{"formula": "SnO2", "sg": "I4/m, tetragonal", "measured": "SnO2 (tetragonal, P42/mnm): band gap = 3.6 eV", "xc": "HLE16", "calculated band gap [eV]": 2.48}
{"formula": "Sc4AsSe3", "sg": "Cmmm, orthorhombic", "case": "+1.5% [010] uniaxial strain", "xc": "DFT-PBEsol", "V/N [Å3/atom]": 19.9}
{"formula": "C4H6N6O3", "sg": "C2/c, monoclinic", "case": "under 2 GPa", "xc": "r2SCAN+D3(BJ)", "calculated minimum direct band gap [eV]": 2.460}
{"formula": "BaHSeI", "sg": "P63mc, hexagonal", "xc": "DFT-HSE06", "calculated band gap [eV]": 4.39}
{"formula": "LaFCl2", "sg": "R3m", "xc": "HSE06+D3", "a-axis length [angstrom]": 4.160, "unit-cell parameter c [angstrom]": 19.61, "calculated density [g/cm³]": 3.878, "average distance from each atom to its closest neighbor [angstrom]": 2.692, "minimum first-shell distance around La [angstrom]": 2.402, "longest La–neighbour distance in the first coordination sphere [angstrom]": 2.402}
{"formula": "RuNiCoGa", "sg": "F-43m", "xc": "MACE-MPA-0 (machine-learned potential)", "formation energy per atom [eV atom⁻¹]": -0.04}
{"formula": "V6NiBi2", "sg": "P-62m", "case": "on the lattice of Ti6NiBi2", "xc": "DFT (LDA)", "density of states N(E) averaged over approximately EF ± 0.2 eV [states/eV per atom]": 1.350, "largest atomic spin magnetic moment [Bohr magnetons]": 0.000}
{"formula": "Ge2H6O2S", "sg": "Cmcm", "case": "-1.5% uniaxial strain along [010]", "xc": "evGW0@r2SCAN", "calculated band gap [eV]": 5.57}
{"formula": "CdZnSnSe4", "sg": "I-4", "xc": "DFT-r2SCAN", "directional harmonic mean hole mass ⟨1/mh*⟩⁻¹ [m0]": 0.323}
{"formula": "KScSe2", "sg": "P3m1, trigonal", "xc": "PBEsol+U", "remark": "doubtful", "directional harmonic mean hole mass ⟨1/mh*⟩⁻¹ [m0]": 0.429}
{"formula": "Co3Si", "sg": "P63/mmc", "case": "+3% uniaxial strain along [1-100], other dimensions held", "xc": "GFN1-xTB (tight binding)", "strain energy [meV/atom]": 9.481, "σ_uniaxial (tensile > 0) [GPa]": 8.328}
{"formula": "Au5Zn3", "sg": "P4/mmm, tetragonal", "xc": "DFT-PBEsol", "V/N [Å3/atom]": 15.7}